Simulation summary

## rhombohedral LaAlO3 (space group #167), complex formed by hydrogen in an interstitial position and magnesium replacing aluminum, most favourable atomic arrangement for each defect charge
DFT-r2SCAN results
remark: rough, as the host's stress is far from linear; not checked against measurements
lowest principal value of the elastic dipole (positive if it expands the crystal) (charge -2, Fermi level at the valence band top): 7.1 eV
middle principal value of the elastic dipole (positive if it expands the crystal) (charge -2, Fermi level at the valence band top): 19.7 eV
highest principal value of the elastic dipole (positive if it expands the crystal) (charge -2, Fermi level at the valence band top): 28.6 eV

## Ru(MeCp)2 adsorbed on Ru(0001) precovered with 7.5 CO per nm², 1.59 nm² surface supercell
RPBE//rev-vdW-DF2 results
remark: the same calculation in rev-vdW-DF2 missed its lab check on clean surfaces
adsorption energy (negative if bound): 1.68 eV
change in adsorption energy from the clean surface (positive if weaker): 1.19 eV

## amorphous In-Ga-Zn-O (In:Ga:Zn = 3:2:1), O atom (bonded to 1 In and 1 Ga; to 2 In and 1 Ga without the defect; 2.73 Å from the defect) at an O vacancy holding one H (charge +1; as H on metal; the missing O was bonded to 2 In and 2 Ga; nearest metals Ga at 1.8 Å, Ga at 2.1 Å, In at 2.5 Å, In at 2.6 Å and In at 3.6 Å)
HSE06 on r²SCAN geometries results
remark: such values missed their lab check; a learned potential made the glass
quadrupole coupling C_Q of ¹⁷O: 6.36 MHz

## Ga interstitial in a-TiO2, q = +3, average of the lowest-energy sites of the cells
DFT-r2SCAN results
remark: this method missed its lab check; a learned potential made the glass
distance from Ga to its nearest atom: 1.85 Å

## the reaction TaF* → Ta* + F* on Al-terminated Al3Ta(110) precovered with 9.3 C per nm², 1.4 nm² cell
optB88-vdW//rev-vdW-DF2 results
remark: this method puts whole depositions too far uphill; the surface itself rearranges; the layer rearranges into a lower form than its reference; an adsorbed state may be short-lived; the layer has a lower arrangement that the search missed; the search may have missed a lower arrangement of the layer; may include a further rebuilding of the surface
reaction energy (each species adsorbed separately): -0.69 eV

## Zn4SeS3 (space group #215), gold in an interstitial position, atomically ordered alloy
r²SCAN with HSE06 band edges results
remark: a lower state may be missing; spin-orbit coupling matters here, and is left out; less sure for a partly filled d or f shell; the host's gap may be too narrow
transition level above valence band (+1/-1): 2.64 eV
transition level below conduction band (+1/-1): 0.40 eV

## otherwise bare anatase TiO2(001) slab carrying 1.6 adsorbed HBr per nm², surface unit cell of 1.28 nm²
r²SCAN+rVV10 results
remark: a rebuilt layer, which a real surface needn't reach; the starting surface has a lower form
mean Bader charge before the modification (surface O bonded to 1 H of the added atoms): -1.10 e
mean Bader charge after the modification (surface O bonded to 1 H of the added atoms): -1.13 e
mean length of the intact back bonds to Ti before the modification (surface O bonded to 1 H of the added atoms): 2.195 Å
mean length of the intact back bonds to Ti after the modification (surface O bonded to 1 H of the added atoms): 1.766 Å

## α-cristobalite SiO2(101) with 4.9 Cl per nm², etch step (*O)3SiCl + Cl2(g) → (*O)2SiCl2 + *OCl (Cl2 breaking the Si-O back bond), 1.63 nm² cell
r²SCAN+rVV10 results
remark: not checked against measurements
adsorption energy before reaction (negative if bound): -0.27 eV
reaction energy (from the separated reactants to the product): 2.08 eV
reaction energy (from the separated reactants to the product, at the best site found): 1.96 eV

## reaction PtCl2(CO)2* → PtCl(CO)2* + Cl* on Si-terminated PtSi(011) (axes b < a < c) precovered with 17.7 Pt per nm², 1.58 nm² surface supercell
rev-vdW-DF2 results
remark: this method missed its lab check on clean surfaces' barriers; the surface itself rearranges; an adsorbed state may be short-lived
activation barrier from the adsorbed reactant: 0.20 eV

## isolated W adatom on H-terminated Si(100)-(2×1) (one H per dimer atom)
DFT-PBEsol results
remark: the same calculation in r2SCAN+rVV10 missed its lab check on metal adatoms; the adatom is metastable, as it's lower once it enters or rearranges the surface; it lies within the top layers, so is no ordinary adatom; it has partly or wholly broken a bond of the surface
adsorption energy from the free atom (negative if bound): -5.016 eV

## Cu3Al (space group Pmmn), free-standing 0.63 nm thick (100) film, with the a axis shorter than b, 3 atomic layers, 300 K, current along [001]
DFT-r2SCAN results
remark: not checked against measurements
ballistic conductance per width: 8.21 G₀/nm
ballistic conductance per cross-sectional area: 1.01 ×10¹⁵ S/m²
ratio to the bulk's ballistic conductance per area: 1.07
ratio to the bulk's conductivity (at the same constant relaxation time): 1.06

## Cl adatom on N-precovered, Si-terminated CoSi2(111) (5.4 N/nm²), 1.12 nm² surface supercell
rev-vdW-DF2 results
remark: the surface itself rearranges; the layer rearranges into a lower form than its reference; may include a further rebuilding of the surface; the layer is metastable
shortest bond from adsorbate Cl to surface Si: 2.10 Å

## the first intermediate in the aqueous cleavage of the Ge-Si bond of Ge(SiH3)2(OH)-SiH3 (a cluster model of SiGe) by OH⁻ with N(CH3)4⁺, 3 further explicit waters, etchant at 1 mol/L, its parts already together, associative path; at this point: adduct
B3LYP-D4/C-PCM results
Ge-Si distance (bond to the leaving group): 2.390 Å

## In-Zn-O in the amorphous phase (In:Zn at. ratio 1:2), O atom (of a hydroxyl; neighbours Zn at 2.05 Å (which has 4 O), Zn at 2.12 Å (4 O), In at 2.25 Å (6 O); H at 0.971 Å; 0.97 Å from the defect) at interstitial H (charge +1; as a hydroxyl; nearest metals Zn at 2.4 Å, Zn at 2.5 Å, In at 2.7 Å, In at 2.7 Å and Zn at 3.0 Å)
DFT-r2SCAN results
remark: not checked against measurements; a learned potential made the glass; without the cell's charged background, about 0.2 eV higher per unit of positive charge; with the core hole its sign may differ
initial-state O 1s binding-energy shift (relative to its element's mean in the defect-free film): 1.23 eV
initial-state O 1s binding-energy shift (relative to the same atom without the defect): 1.75 eV

## third saddle point along the neutral hydrolysis path of the Si-N bond of Si(NH2)3-N(CH3)SiH3 (cluster model for SiCN) in water, 3 further explicit waters, in pure water, associative path; at this point: Si-O forms
ωB97M-V/SMD//B3LYP-D4 results
Si-N Wiberg bond order (bond to the leaving group): 0.67
intrinsic atomic orbital charge on the central Si: 1.71 e
intrinsic atomic orbital charge on the leaving N: -1.02 e
Si-O Wiberg bond order (forming bond): 0.18

## HfZrO4 (space group Pc), Al on Zr's site next to W on Hf's site, polar orthorhombic phase, Hf and Zr in alternate (001) planes, charge -1, spin 1, about C1 symmetry, nucleus: O with 1 W at 2.05 Å, 1 Al at 2.08 Å, 1 Zr at 2.11 Å and 1 Hf at 2.24 Å, 2.05 Å from the atom with the most spin
DFT-HSE06 results
isotropic ¹⁷O hyperfine coupling a: 1.11 MHz
axial ¹⁷O hyperfine coupling b (A∥ = a + 2b): 2.58 MHz
quadrupole coupling eQVzz/h of ¹⁷O: -2.45 MHz
field-gradient asymmetry η: 0.34
net spin on the atom (in its Voronoi cell): 0.058 electrons
net p spin on the atom (in its PAW sphere): 0.012 electrons

## a-InGaZnO4 at a low density of 4.75 g/cm³, O atom (bonded to 1 Ga and 2 Zn; 3.96 Å from the defect) at interstitial H (charge -1; as a hydroxyl; nearest metals In at 2.5 Å, Zn at 2.7 Å, Zn at 2.7 Å, In at 3.6 Å and Ga at 3.6 Å)
DFT-r2SCAN results
remark: not checked against measurements; a learned potential made the glass; metals trap two of the electrons, and in HSE06 such forms are almost never as stable as charge +1; without the cell's charged background, about 0.2 eV higher per unit of positive charge; with the core hole its sign may differ
initial-state O 1s binding-energy shift (relative to its element's mean in the defect-free film): -0.38 eV
initial-state O 1s binding-energy shift (relative to the same atom without the defect): -0.06 eV

## Mo(PhMe)2 adsorbed on Mo(110) precovered with 9.1 NH per nm², 1.75 nm² surface supercell
RPBE//rev-vdW-DF2 results
remark: the same calculation in rev-vdW-DF2 missed its lab check on clean surfaces; the layer has a lower arrangement that the search missed
adsorption energy (negative if bound): 1.75 eV
change in adsorption energy from the clean surface (positive if weaker): 1.70 eV

## interstitial O near the interface of SiO2 on Si0.75Ge0.25(001) strained to Si, 2.4 Å deep in the amorphous SiO2 measured from interface #1, number of Si bonds 2 for charge 0 e and 2 for charge -2 e
TASK results
remark: one site in one model; one charge is only metastable; the defect moves or rebonds away from this site; its depth differs with its charge; the same calculation in HSE06 missed its lab check
transition level above valence band of Si0.75Ge0.25 (0/-1): -0.31 eV

## SiHCl3* dissociation to SiHCl2* + Cl* on the (100) face of Ni-terminated δ-Ni2Si, axes chosen so that b < a < c, carrying 13.4 Si per nm², 1.05 nm² surface supercell
harmonic transition-state theory on RPBE//rev-vdW-DF2 results
remark: the surface itself rearranges
log10 of the backward rate constant in s⁻¹ (300 °C, per site at unit coverages): -5.2

## In-Ga-O in the amorphous phase (In:Ga at. ratio 2:1), In atom (bonded to 6 O at 2.09 to 2.32 Å), quenched, defect-free, sample ID 5
DFT-r2SCAN results
remark: such values missed their lab check, which had only other elements; a learned potential made the glass; the sign means little, as η is near 1
quadrupole coupling C_Q of ¹¹⁵In: -199 MHz
field-gradient asymmetry η: 0.96

## prereaction complex for gas-phase formation of Hf(OH)2Cl2 and HCl from Hf(OH)Cl3 and H2O by protonolysis, singlet spin state
PW6B95-D3(BJ)//ωB97X-D3(BJ) results
remark: not checked against measurements
enthalpy at 298 K relative to the separated reactants: -61.5 kJ/mol

## Sr-doped monoclinic Hf0.5Zr0.5O2 (P21/c) with Sr on 6.25% of cation sites and charge-compensating vacancies on 3.12% of O sites, 0% biaxial strain relative to the polar phase's (111) plane, lowest-energy orientation for this phase, one Hf15Zr15Sr2O62 SQS cell
HSE06 on r²SCAN+rVV10 geometries results
remark: not checked against measurements; the monoclinic phase is strongly distorted
energy relative to the polar Pca21 film: 29.4 meV per formula unit

## prereaction complex for gas-phase formation of RhBrCl2 and HCl from RhCl3 and HBr by protonolysis, singlet spin state
ωB97M-V//ωB97X-D3(BJ) results
remark: not checked against measurements; a ground state's spin is unsure
enthalpy at 298 K relative to the separated reactants: -50.6 kJ/mol